First-principles data

WVSe₂Te₂ (P3m1) | rVV10 | near-Fermi-level density of states (DOS, window half-width ≈ 0.2 eV) 0.212 states/eV per atom | spin polarisation of the electronic states near the Fermi level -64.01 % | Voigt–Reuss–Hill shear modulus 24.23 GPa | Young's modulus E in the Hill approximation 61.07 GPa | elastic modulus C11 126.7 GPa | elastic modulus C12 33.60 GPa